Relaxed structures from a DFT study of a Ge vacancy near the interface of HfO2 on Ge(001)

They can include metastable forms and reference structures, such as a clean host or a free molecule. Learned potentials proposed many of the starting structures, and made any amorphous part.

A periodic cell (Ge87H4Hf37O86, charge -3, net moment 1 μB), relaxed in r2SCAN:
214
Lattice="11.3521 0 0 0 11.3521 0 -0.0988 -0.4446 27.7928" pbc="T T T"
Ge 0.415 2.453 0.479
Ge 8.172 5.511 0.535
Ge 5.876 7.933 0.485
Ge 11.079 8.788 0.471
Ge 2.695 0.032 0.613
Ge 8.761 -0.012 0.703
Ge 5.128 3.218 0.669
Ge 3.322 4.994 0.652
Ge 9.825 7.02 1.699
Ge 7.084 9.78 1.723
Ge 4.222 6.879 1.948
Ge 4.224 1.358 1.959
Ge 1.488 4.086 1.965
Ge 1.317 9.889 1.978
Ge 10.121 1.408 2.07
Ge 6.948 4.084 2.055
Ge 11.297 5.594 3.182
Ge 5.675 11.2 3.233
Ge 2.781 8.388 3.279
Ge 8.482 8.405 3.27
Ge 8.512 2.734 3.377
Ge 2.793 2.66 3.475
Ge 5.645 5.583 3.483
Ge 0.017 11.25 3.524
Ge 7.091 1.238 4.726
Ge 9.92 4.214 4.74
Ge 1.363 6.955 4.699
Ge 4.234 9.812 4.703
Ge 4.215 4.12 4.838
Ge 7.084 7.037 4.799
Ge 9.873 9.788 4.787
Ge 1.419 1.298 4.935
Ge 5.678 2.679 6.174
Ge 11.306 2.772 6.227
Ge 2.765 5.551 6.186
Ge 8.508 5.609 6.196
Ge 5.635 8.428 6.198
Ge 11.319 8.365 6.166
Ge 2.864 11.194 6.239
Ge 8.461 11.207 6.208
Ge 4.286 1.28 7.639
Ge 9.876 1.307 7.611
Ge 7.077 4.146 7.585
Ge 4.178 6.991 7.595
Ge 1.388 9.773 7.606
Ge 1.385 4.161 7.669
Ge 9.915 6.992 7.651
Ge 7.054 9.819 7.66
Ge -0.032 -0.128 9.001
Ge 2.831 2.691 9.032
Ge 8.48 2.746 9.038
Ge 5.614 5.555 8.992
Ge 5.646 -0.142 9.098
Ge -0.018 5.6 9.084
Ge 2.77 8.367 9.067
Ge 8.513 8.431 9.076
Ge 1.468 1.189 10.428
Ge 7.012 7.003 10.409
Ge 7.084 1.319 10.47
Ge 4.226 4.138 10.464
Ge 9.927 4.144 10.47
Ge 4.138 9.84 10.482
Ge 10.02 9.778 10.536
Ge 1.318 7.028 10.571
Ge 8.605 -0.058 11.847
Ge 0.074 2.659 11.791
Ge 8.442 5.6 11.819
Ge 5.517 8.356 11.849
Ge 5.608 2.672 11.901
Ge 2.817 5.599 11.87
Ge 2.496 10.917 12.009
Ge 0.224 8.627 12.204
Ge 4.022 1.191 13.118
Ge 7.004 9.952 13.07
Ge 7.141 4.079 13.247
Ge 10.101 1.276 13.348
Ge 1.347 4.167 13.264
Ge 9.867 7.027 13.271
Ge 3.863 7.216 13.408
Ge 5.625 5.716 14.288
Ge 5.619 -0.003 14.489
Ge 10.783 5.093 14.46
Ge 8.079 8.33 14.513
Ge 2.656 2.568 14.639
Ge 9.145 3.227 14.568
O 6.668 7.181 14.746
Ge 1.457 8.987 15.038
Ge 0.347 0.123 15.068
H 6.463 1.001 15.336
O 1.479 1.502 15.627
O 4.906 10.174 15.553
H 11.207 5.33 15.899
O 5.658 5.265 16.048
O 3.602 2.929 16.074
O 2.855 8.544 16.133
O 2.942 5.666 16.296
O 7.84 8.767 16.258
O 8.901 2.91 16.36
O 0.422 8.332 16.391
O 10.709 0.04 16.581
O 8.371 5.863 16.668
Hf 6.502 7.101 16.875
O 8.04 0.382 17.295
Hf 1.966 7.061 17.344
Hf 4.092 9.813 17.333
O 4.329 0.667 17.448
O 5.853 3.029 17.446
Hf 7.561 4.123 17.446
Hf 4.018 4.454 17.426
O 2.08 10.71 17.382
O 4.883 7.938 17.493
Hf 2.454 1.36 17.708
Hf 6.246 1.116 17.939
O 0.245 5.956 17.873
Hf 9.792 1.496 18.019
O 2.137 3.381 18.034
Hf 8.159 9.826 18.099
Hf 0.262 10.035 18.129
Hf 9.69 6.718 18.16
O 9.975 8.717 18.151
O 6.099 10.268 18.249
O 5.954 5.538 18.404
O 0.497 1.065 18.646
O 7.691 7.645 18.553
O 8.083 2.504 18.845
O 10.506 3.411 18.805
O 2.854 5.743 18.803
O 1.688 8.435 18.875
O 8.45 5.093 18.992
O 9.725 11.018 18.97
Hf 0.865 4.38 19.152
O 3.892 9.895 19.497
O 2.84 1.166 19.779
O 4.243 3.752 19.798
O 5.782 0.988 19.859
Hf 6.857 6.378 19.958
O 10.133 6.656 20.077
O 7.736 10.094 20.134
O 0.472 10.281 20.139
Hf 9.079 3.704 20.434
Hf 5.685 10.211 20.449
O 6.014 8.127 20.521
Hf 0.953 0.974 20.742
O 1.231 3.007 20.714
Hf 3.41 5.456 20.748
Hf 2.397 9.117 20.694
O 10.143 1.621 20.823
Hf 4.411 2.087 20.835
O 1.258 5.56 20.882
Hf 9.501 10.481 21.04
O 7.863 5.23 21.279
O 3.365 7.378 21.251
O 5.372 5.76 21.444
O 10.487 4.393 21.698
Hf 10.924 6.735 21.864
O 9.513 8.665 21.951
O 4.185 9.551 21.989
O 1.988 10.843 21.978
O 8.105 2.939 22.127
O 0.891 8.3 22.096
O 5.421 0.307 22.223
O 8.335 0.146 22.422
O 3.178 1.749 22.417
O 3.019 4.414 22.446
Hf 5.164 7.749 22.364
O 10.863 -0.157 22.456
O 5.331 3.118 22.478
Hf 0.989 4.001 22.519
Hf 9.632 1.751 22.844
Hf 6.769 4.462 22.765
O 6.742 9.174 22.824
Hf 3.628 -0.131 23.241
O 0.357 2.113 23.239
O 6.774 6.657 23.334
O 9.526 6.453 23.358
Hf 0.606 9.81 23.425
O 0.696 5.785 23.491
Hf 8.388 8.21 23.676
Hf 6.734 -0.246 23.765
Hf 3.797 3.222 23.903
O 2.461 9.804 24.241
O 4.606 7.488 24.303
O 9.573 3.394 24.42
O 10.377 9 24.492
O 1.83 3.71 24.588
O 4.97 10.452 24.637
O 9.482 0.962 24.739
O 7.379 4.554 24.722
O 4.865 4.715 24.719
O 6.876 1.563 24.776
O 3.051 1.41 24.858
O 8.035 9.923 24.911
Hf 9.342 5.379 25.048
O 0.376 -0.183 25.124
Hf 1.076 1.729 25.144
Hf 6.072 6.288 25.259
Hf 1.438 5.717 25.417
O 8.105 7.01 25.466
Hf 3.665 8.851 25.556
Hf 9.799 10.563 25.644
Hf 8.374 2.369 25.721
O 2.19 7.502 25.709
O 10.986 5.713 26.127
O 11.184 2.432 26.632
O 5.234 7.791 26.634
O 2.581 4.886 26.878
H 0.279 7.986 26.937
O 8.545 0.566 27.032
H 5.509 2.384 27.049
O 8.642 4.101 26.958
O 3.362 9.939 27.219
O 1.565 0.853 27.594
O 6.69 6.023 27.587
O 9.876 9.739 27.623

A periodic cell (Ge87H4Hf37O86, charge +2), relaxed in r2SCAN:
214
Lattice="11.3521 0 0 0 11.3521 0 -0.0988 -0.4446 27.7928" pbc="T T T"
Ge 0.41 2.432 0.536
Ge 5.945 7.906 0.499
Ge 11.196 8.732 0.53
Ge 2.708 0.05 0.62
Ge 3.381 4.983 0.608
Ge 8.246 5.498 0.552
Ge 5.204 3.213 0.663
Ge 8.866 11.26 0.734
Ge 9.905 7.001 1.728
Ge 7.146 9.761 1.734
Ge 4.278 1.36 1.939
Ge 1.543 4.101 1.941
Ge 4.274 6.866 1.946
Ge 1.39 9.892 2.032
Ge 10.157 1.376 2.122
Ge 7.017 4.072 2.062
Ge 0.027 5.598 3.193
Ge 5.74 11.214 3.217
Ge 2.875 8.393 3.302
Ge 8.559 8.405 3.273
Ge 2.866 2.681 3.447
Ge 8.573 2.738 3.401
Ge 5.722 5.587 3.473
Ge 0.091 11.258 3.566
Ge 7.134 1.256 4.73
Ge 9.998 4.232 4.745
Ge 1.44 6.966 4.71
Ge 4.324 9.835 4.716
Ge 4.291 4.129 4.819
Ge 7.167 7.045 4.789
Ge 9.936 9.797 4.799
Ge 1.506 1.331 4.93
Ge 5.749 2.712 6.176
Ge 0.047 2.807 6.212
Ge 2.872 5.565 6.172
Ge 8.591 5.636 6.199
Ge 0.052 8.389 6.163
Ge 5.748 8.452 6.187
Ge 2.948 11.227 6.236
Ge 8.529 11.242 6.191
Ge 4.361 1.318 7.643
Ge 9.947 1.361 7.562
Ge 7.151 4.186 7.582
Ge 4.299 7.011 7.554
Ge 1.474 9.803 7.591
Ge 1.486 4.192 7.651
Ge 10.002 7.033 7.651
Ge 7.143 9.856 7.655
Ge 0.017 -0.08 8.931
Ge 2.923 2.734 9.049
Ge 8.58 2.8 9.005
Ge 0.098 5.636 9.048
Ge 5.72 5.613 9
Ge 2.902 8.383 9
Ge 5.749 -0.088 9.086
Ge 8.616 8.488 9.086
Ge 1.442 1.267 10.369
Ge 7.205 1.366 10.433
Ge 10.034 4.213 10.419
Ge 7.115 7.077 10.423
Ge 4.233 9.847 10.433
Ge 4.307 4.218 10.467
Ge 1.456 7.091 10.506
Ge 10.066 9.921 10.52
Ge 0.113 2.723 11.795
Ge 5.714 2.712 11.808
Ge 8.679 5.756 11.767
Ge 2.577 11 11.836
Ge 8.663 0.039 11.929
Ge 2.804 5.583 11.907
Ge 5.709 8.523 11.869
Ge 0.381 8.777 11.983
Ge 4.141 1.24 13.055
Ge 7.387 4.084 13.059
Ge 7.109 10.054 13.223
Ge 1.377 4.15 13.314
Ge 4.294 6.994 13.253
Ge 10.147 7.189 13.314
Ge 10.144 1.424 13.424
Ge 6.085 5.671 14.225
Ge 10.899 5.195 14.536
Ge 8.365 8.464 14.541
Ge 5.5 -0.045 14.555
Ge 2.736 2.517 14.576
Ge 9.181 3.388 14.565
O 6.99 7.228 14.674
O 1.881 1.048 15.293
Ge 0.113 0.619 15.394
O 4.498 10.196 15.443
H 6.229 0.942 15.506
Ge 3.671 7.49 15.587
O 5.893 5.292 15.971
H -0.02 5.398 15.978
O 11.029 10.44 16.062
O 3.349 3.029 16.152
O 8.654 3.067 16.286
O 3.027 5.954 16.336
O 8.109 8.803 16.309
O 2.477 8.518 16.409
O 8.412 5.943 16.727
Hf 6.745 7.161 16.808
O 4.905 8.008 16.801
O -0.031 1.703 16.852
O 7.875 0.508 17.192
O 11.154 7.972 17.154
O 4.197 0.725 17.375
Hf 3.899 9.987 17.388
O 5.609 3.128 17.5
Hf 7.364 4.251 17.46
Hf 2.345 1.461 17.61
Hf 3.911 4.435 17.626
Hf 1.573 7.007 17.624
O 1.94 10.828 17.614
Hf 9.497 1.741 17.831
Hf 6.119 1.202 17.955
O 0.076 5.67 18.006
Hf 0.128 9.849 18.039
O 2.025 3.442 18.142
Hf 8.116 9.993 18.121
O 6.013 10.317 18.155
O 5.825 5.698 18.343
Hf 9.697 6.926 18.252
O 9.87 -0.104 18.503
O 7.626 7.732 18.549
O 7.802 2.583 18.801
O 2.78 5.813 18.853
O 10.329 3.23 18.98
O 8.293 5.117 19.02
O 1.559 8.42 19.019
O 9.766 8.945 18.988
Hf 0.658 4.254 19.349
O 3.891 9.827 19.468
O 2.589 1.219 19.672
O 4.124 3.817 19.748
O 5.544 0.985 19.837
Hf 6.78 6.393 19.982
O 10.084 6.538 20.112
O 7.742 10.421 20.074
O 0.404 10.575 20.07
Hf 8.889 3.723 20.505
O 6.04 8.179 20.54
Hf 5.68 10.252 20.506
Hf 4.185 2.106 20.779
O 1.151 2.934 20.831
Hf 3.29 5.488 20.82
Hf 2.401 9.135 20.768
O 1.162 5.53 20.937
Hf 9.659 10.364 20.918
O 10.124 1.376 20.955
Hf 0.922 0.926 21.209
O 7.71 5.198 21.329
O 3.307 7.399 21.32
O 5.274 5.784 21.425
O 10.39 4.339 21.654
Hf 10.85 6.747 21.889
O 9.475 8.591 21.924
O 0.85 8.281 22.018
O 4.216 9.568 21.955
O 2.008 10.724 22.081
O 8.005 2.878 22.152
O 5.444 0.289 22.281
O 3.02 1.64 22.346
O 5.172 3.05 22.419
O 2.875 4.352 22.45
Hf 5.149 7.749 22.409
O 8.389 -0.042 22.482
O 10.908 10.961 22.524
Hf 0.825 3.975 22.607
Hf 6.626 4.393 22.833
Hf 9.46 1.589 22.88
O 6.719 9.155 22.862
O 0.339 1.952 23.135
Hf 3.669 -0.173 23.33
O 9.462 6.409 23.345
O 6.735 6.642 23.318
O 0.621 5.789 23.537
Hf 0.667 9.632 23.533
Hf 8.376 8.184 23.675
Hf 6.778 -0.289 23.805
Hf 3.666 3.181 23.883
O 2.591 9.634 24.195
O 4.591 7.439 24.326
O 9.716 3.398 24.443
O 4.904 4.633 24.545
O 10.401 8.847 24.521
O 1.677 3.628 24.605
O 7.409 1.501 24.656
O 7.397 4.58 24.7
O 5.011 10.484 24.72
O 9.947 0.934 24.829
O 2.923 1.342 24.791
O 8.11 9.9 24.929
Hf 0.883 1.584 25.122
Hf 9.332 5.371 25.053
Hf 6.099 6.254 25.248
O 0.545 10.92 25.235
Hf 1.394 5.677 25.456
O 8.074 7.011 25.459
Hf 3.669 8.768 25.636
Hf 9.889 10.43 25.681
O 2.161 7.462 25.761
Hf 8.768 2.291 25.858
O 10.965 5.697 26.189
O 11.043 2.339 26.701
O 5.266 7.737 26.656
O 2.687 4.832 26.803
O 8.684 0.454 27.042
H 5.593 2.382 27.045
O 8.688 4.097 26.957
H 0.454 7.944 27.023
O 3.334 9.924 27.235
O 1.54 0.851 27.617
O 6.764 6.005 27.62
O 9.974 9.649 27.668

A periodic cell (Ge87H4Hf37O86), relaxed in r2SCAN:
214
Lattice="11.3521 0 0 0 11.3521 0 -0.0988 -0.4446 27.7928" pbc="T T T"
Ge 0.403 2.442 0.535
Ge 8.233 5.501 0.547
Ge 5.938 7.904 0.498
Ge 11.182 8.732 0.539
Ge 2.693 0.064 0.603
Ge 3.372 4.989 0.62
Ge 5.189 3.222 0.663
Ge 8.859 11.262 0.736
Ge 9.885 7 1.733
Ge 7.137 9.762 1.74
Ge 4.265 1.365 1.935
Ge 1.532 4.106 1.95
Ge 4.264 6.875 1.95
Ge 1.38 9.908 2.017
Ge 10.156 1.378 2.124
Ge 7.006 4.079 2.06
Ge 0.011 5.601 3.206
Ge 5.724 11.217 3.225
Ge 2.856 8.41 3.301
Ge 8.548 8.405 3.288
Ge 8.561 2.741 3.401
Ge 2.853 2.677 3.459
Ge 5.708 5.59 3.48
Ge 0.086 11.253 3.571
Ge 7.134 1.255 4.737
Ge 1.427 6.979 4.713
Ge 4.308 9.84 4.725
Ge 4.279 4.133 4.83
Ge 9.987 4.223 4.757
Ge 7.15 7.044 4.805
Ge 9.933 9.794 4.811
Ge 1.498 1.323 4.944
Ge 5.736 2.707 6.186
Ge 0.038 2.796 6.23
Ge 2.851 5.582 6.178
Ge 8.58 5.633 6.212
Ge 0.042 8.391 6.19
Ge 5.722 8.456 6.201
Ge 8.527 11.237 6.206
Ge 2.936 11.225 6.264
Ge 9.958 1.333 7.597
Ge 7.144 4.176 7.595
Ge 4.263 7.027 7.585
Ge 1.463 9.801 7.635
Ge 4.36 1.318 7.669
Ge 1.479 4.192 7.653
Ge 9.99 7.021 7.674
Ge 7.136 9.852 7.661
Ge 0.026 -0.093 9.012
Ge 8.578 2.783 9.014
Ge 5.693 5.614 8.996
Ge 5.737 -0.113 9.107
Ge 2.892 2.733 9.055
Ge 0.102 5.633 9.068
Ge 2.88 8.397 9.075
Ge 8.601 8.497 9.093
Ge 1.535 1.213 10.435
Ge 7.207 1.352 10.444
Ge 10.029 4.193 10.426
Ge 7.1 7.063 10.414
Ge 4.307 4.204 10.467
Ge 4.189 9.919 10.503
Ge 1.385 7.106 10.566
Ge 10.107 9.815 10.58
Ge 0.131 2.698 11.774
Ge 5.743 2.731 11.824
Ge 8.625 5.713 11.764
Ge 8.67 -0.013 11.905
Ge 2.776 5.567 11.888
Ge 5.698 8.535 11.852
Ge 2.556 10.981 12.063
Ge 0.379 8.743 12.197
Ge 4.193 1.268 13.009
Ge 7.381 4.073 13.071
Ge 4.281 6.983 13.224
Ge 10.084 7.099 13.236
Ge 7.121 10.027 13.238
Ge 1.378 4.122 13.316
Ge 10.141 1.398 13.399
Ge 6.058 5.654 14.231
Ge 5.512 -0.033 14.537
Ge 10.885 5.165 14.509
Ge 8.362 8.4 14.528
Ge 2.788 2.515 14.553
Ge 9.192 3.356 14.556
O 6.929 7.226 14.703
O 1.905 1.071 15.328
Ge 0.13 0.626 15.372
O 4.498 10.218 15.446
H 6.235 0.92 15.54
Ge 3.663 7.497 15.564
H -0.039 5.411 15.946
O 5.866 5.277 15.994
O 11.04 10.459 16.081
O 3.365 3.04 16.157
O 8.654 3.052 16.295
O 3.026 5.96 16.342
O 8.108 8.778 16.315
O 2.468 8.519 16.404
O 8.397 5.938 16.728
Hf 6.724 7.157 16.812
O 4.886 8.008 16.808
O -0.02 1.695 16.86
O 7.892 0.496 17.195
O 11.154 7.971 17.152
O 4.2 0.727 17.381
Hf 7.373 4.242 17.449
Hf 3.895 9.987 17.366
O 5.62 3.122 17.515
Hf 2.344 1.472 17.569
Hf 3.926 4.442 17.606
Hf 1.572 7.002 17.611
O 1.949 10.829 17.619
Hf 9.51 1.735 17.826
Hf 6.126 1.192 17.937
O 0.069 5.672 18.014
Hf 0.136 9.851 18.028
O 2.03 3.435 18.139
Hf 8.122 9.982 18.106
Hf 9.692 6.926 18.241
O 6.02 10.309 18.156
O 5.815 5.698 18.358
O 9.874 -0.106 18.528
O 7.626 7.723 18.557
O 7.817 2.573 18.807
O 2.763 5.798 18.852
O 10.341 3.227 18.98
O 8.295 5.107 19.018
O 1.565 8.412 19.013
O 9.77 8.943 18.982
Hf 0.67 4.254 19.338
O 3.895 9.826 19.462
O 2.585 1.219 19.675
O 4.124 3.818 19.75
O 5.55 0.983 19.827
Hf 6.785 6.389 19.978
O 10.07 6.546 20.11
O 7.746 10.41 20.069
O 0.419 10.568 20.071
Hf 8.891 3.713 20.496
O 6.04 8.174 20.538
Hf 5.684 10.249 20.489
Hf 4.178 2.098 20.757
O 1.153 2.941 20.834
Hf 3.289 5.486 20.814
Hf 2.403 9.14 20.753
O 1.159 5.532 20.936
Hf 9.665 10.371 20.9
O 10.133 1.377 20.955
Hf 0.935 0.929 21.202
O 7.71 5.189 21.325
O 3.31 7.4 21.306
O 5.272 5.781 21.429
O 10.387 4.339 21.656
Hf 10.85 6.746 21.88
O 9.479 8.596 21.918
O 4.22 9.568 21.948
O 0.853 8.278 22.014
O 8.007 2.873 22.148
O 2.012 10.724 22.078
O 5.449 0.288 22.273
O 3.023 1.64 22.338
O 5.169 3.048 22.415
Hf 5.15 7.75 22.401
O 8.394 -0.04 22.473
O 2.87 4.358 22.451
O 10.912 10.959 22.518
Hf 0.82 3.974 22.608
Hf 6.622 4.392 22.826
Hf 9.466 1.589 22.881
O 6.722 9.156 22.857
O 0.346 1.949 23.138
Hf 3.675 -0.172 23.322
O 9.464 6.41 23.338
O 6.737 6.646 23.311
O 0.621 5.788 23.536
Hf 0.67 9.632 23.525
Hf 8.38 8.185 23.664
Hf 6.784 -0.286 23.794
Hf 3.666 3.182 23.874
O 2.596 9.634 24.186
O 4.592 7.44 24.319
O 9.714 3.398 24.436
O 4.899 4.635 24.543
O 10.403 8.846 24.515
O 7.424 1.498 24.648
O 1.678 3.625 24.606
O 7.392 4.584 24.69
O 5.018 10.49 24.711
O 9.957 0.931 24.827
O 2.929 1.341 24.783
O 8.114 9.901 24.92
Hf 9.328 5.369 25.048
Hf 0.889 1.577 25.134
Hf 6.098 6.258 25.246
O 0.549 10.913 25.234
Hf 1.394 5.673 25.457
O 8.075 7.014 25.451
Hf 3.666 8.768 25.634
Hf 9.89 10.426 25.68
O 2.163 7.461 25.75
Hf 8.78 2.287 25.864
O 10.96 5.691 26.18
O 5.263 7.744 26.648
O 11.028 2.346 26.694
O 2.671 4.837 26.81
O 8.678 4.097 26.945
O 8.682 0.454 27.034
H 5.573 2.405 27.039
H 0.416 7.928 27.024
O 3.326 9.945 27.209
O 1.544 0.883 27.58
O 6.75 6.001 27.595
O 9.961 9.649 27.657

A periodic cell (Ge87H4Hf37O86, charge -2), relaxed in r2SCAN:
214
Lattice="11.3521 0 0 0 11.3521 0 -0.0988 -0.4446 27.7928" pbc="T T T"
Ge 0.422 2.46 0.473
Ge 8.178 5.512 0.536
Ge 5.882 7.932 0.487
Ge 11.078 8.793 0.47
Ge 2.699 0.043 0.603
Ge 3.338 4.995 0.645
Ge 8.755 -0.005 0.704
Ge 5.142 3.219 0.671
Ge 9.828 7.024 1.699
Ge 7.086 9.781 1.725
Ge 4.227 6.881 1.947
Ge 4.23 1.36 1.955
Ge 1.495 4.095 1.953
Ge 1.322 9.898 1.968
Ge 10.126 1.412 2.061
Ge 6.957 4.087 2.057
Ge 11.305 5.599 3.176
Ge 5.677 11.202 3.231
Ge 2.787 8.395 3.271
Ge 8.486 8.408 3.27
Ge 8.522 2.736 3.373
Ge 2.799 2.667 3.466
Ge 5.651 5.585 3.481
Ge 0.021 11.255 3.517
Ge 7.098 1.24 4.72
Ge 9.929 4.215 4.734
Ge 1.369 6.962 4.691
Ge 4.24 9.813 4.702
Ge 4.222 4.123 4.834
Ge 7.09 7.038 4.796
Ge 9.878 9.792 4.783
Ge 1.425 1.303 4.924
Ge 5.685 2.68 6.167
Ge 11.314 2.774 6.22
Ge 2.773 5.558 6.178
Ge 8.514 5.608 6.188
Ge 5.642 8.428 6.196
Ge 11.326 8.37 6.158
Ge 2.868 11.198 6.229
Ge 8.466 11.209 6.203
Ge 4.293 1.279 7.628
Ge 9.883 1.308 7.604
Ge 7.083 4.148 7.579
Ge 4.185 6.994 7.592
Ge 9.922 6.991 7.638
Ge 1.395 9.778 7.598
Ge 1.395 4.163 7.657
Ge 7.063 9.819 7.657
Ge -0.029 -0.128 8.996
Ge 2.842 2.694 9.018
Ge 8.487 2.747 9.031
Ge 5.621 5.556 8.987
Ge -0.005 5.603 9.066
Ge 2.775 8.372 9.06
Ge 8.518 8.422 9.069
Ge 5.645 11.205 9.09
Ge 1.483 1.188 10.413
Ge 7.014 7.005 10.408
Ge 7.081 1.321 10.456
Ge 4.231 4.139 10.457
Ge 9.926 4.162 10.455
Ge 4.137 9.844 10.485
Ge 10.041 9.752 10.523
Ge 1.312 7.038 10.554
Ge 8.576 -0.107 11.812
Ge 0.106 2.689 11.759
Ge 2.831 5.625 11.849
Ge 8.447 5.606 11.819
Ge 5.509 8.345 11.848
Ge 5.616 2.674 11.899
Ge 2.494 10.926 12.019
Ge 0.24 8.643 12.195
Ge 4.029 1.198 13.117
Ge 6.988 9.939 13.086
Ge 10.018 1.352 13.242
Ge 7.136 4.09 13.24
Ge 1.363 4.194 13.251
Ge 9.881 7.04 13.252
Ge 3.842 7.238 13.418
Ge 5.608 5.726 14.274
Ge 5.619 0.007 14.499
Ge 10.802 5.112 14.452
Ge 8.09 8.323 14.514
Ge 2.66 2.59 14.628
Ge 9.136 3.27 14.586
O 6.681 7.167 14.753
Ge 0.192 0.312 15.009
H 6.467 1.007 15.349
O 1.421 1.545 15.597
Ge 1.609 9.577 15.584
O 4.903 10.202 15.59
H 11.223 5.344 15.892
O 5.633 5.258 16.04
O 3.548 2.888 16.127
O 2.933 8.51 16.119
O 2.923 5.659 16.308
O 7.858 8.741 16.274
O 8.897 2.894 16.369
O 10.668 0.067 16.55
O 0.462 8.546 16.498
O 8.366 5.832 16.686
Hf 6.528 7.064 16.866
O 2.043 10.665 17.18
O 8.022 0.372 17.316
O 5.835 3.012 17.439
Hf 4.016 4.458 17.44
Hf 1.959 7.056 17.35
Hf 4.183 9.78 17.395
O 4.295 0.651 17.489
Hf 7.546 4.096 17.463
O 4.92 7.914 17.519
Hf 2.433 1.399 17.691
Hf 6.224 1.107 17.946
O 0.237 5.99 17.851
Hf 9.764 1.497 18.033
O 2.105 3.385 18.055
Hf 8.146 9.808 18.115
Hf 9.66 6.686 18.203
O 9.962 8.692 18.221
Hf 0.201 10.021 18.189
O 6.099 10.254 18.261
O 5.942 5.508 18.402
O 0.509 1.005 18.619
O 7.686 7.62 18.57
O 10.492 3.406 18.809
O 2.843 5.766 18.802
O 8.067 2.495 18.853
O 1.706 8.472 18.881
O 8.419 5.076 19.012
O 9.715 11.004 18.962
Hf 0.834 4.393 19.171
O 3.891 9.913 19.522
O 2.815 1.162 19.75
O 4.22 3.75 19.773
O 5.773 0.976 19.865
Hf 6.825 6.356 19.971
O 10.156 6.569 20.095
O 7.733 10.085 20.143
O 0.435 10.266 20.184
Hf 9.064 3.705 20.464
O 5.995 8.112 20.522
Hf 5.691 10.204 20.504
O 1.215 3 20.705
Hf 2.397 9.108 20.727
Hf 0.954 0.967 20.756
O 10.144 1.589 20.813
Hf 4.396 2.084 20.82
Hf 3.4 5.451 20.753
O 1.252 5.55 20.891
Hf 9.503 10.474 21.055
O 7.842 5.224 21.3
O 3.356 7.368 21.263
O 5.355 5.747 21.454
O 10.481 4.35 21.723
Hf 10.933 6.731 21.895
O 9.516 8.644 21.944
O 4.176 9.535 22.007
O 1.987 10.84 21.983
O 8.098 2.926 22.137
O 0.895 8.293 22.115
O 5.415 0.294 22.226
O 8.331 0.139 22.422
O 3.163 1.739 22.396
O 5.327 3.096 22.446
O 3.016 4.392 22.432
Hf 5.161 7.736 22.382
O 10.853 -0.165 22.482
Hf 0.989 3.981 22.53
Hf 6.75 4.445 22.792
O 6.736 9.174 22.801
Hf 9.64 1.745 22.853
O 0.366 2.093 23.245
Hf 3.625 -0.134 23.255
O 6.778 6.654 23.34
O 9.532 6.445 23.369
Hf 0.6 9.808 23.45
O 0.701 5.769 23.492
Hf 8.383 8.199 23.674
Hf 6.736 -0.245 23.776
Hf 3.805 3.206 23.888
O 4.605 7.474 24.312
O 2.458 9.81 24.254
O 9.579 3.385 24.422
O 10.366 8.996 24.495
O 1.845 3.696 24.584
O 4.907 4.705 24.641
O 4.973 10.44 24.637
O 9.449 0.955 24.735
O 7.392 4.538 24.74
O 3.07 1.396 24.845
O 6.85 1.572 24.768
O 8.02 9.906 24.908
O 0.36 -0.182 25.135
Hf 9.353 5.367 25.064
Hf 1.093 1.718 25.163
Hf 6.084 6.284 25.271
Hf 1.452 5.711 25.423
O 8.106 7.002 25.465
Hf 3.668 8.846 25.565
Hf 9.781 10.561 25.648
Hf 8.352 2.376 25.716
O 2.186 7.502 25.704
O 11.003 5.701 26.133
O 11.194 2.441 26.623
O 5.238 7.787 26.634
O 2.633 4.886 26.852
H 0.268 7.99 26.932
O 8.53 0.566 27.026
H 5.524 2.393 27.047
O 8.655 4.101 26.96
O 3.365 9.941 27.215
O 1.581 0.871 27.569
O 6.692 6.018 27.581
O 9.869 9.743 27.621
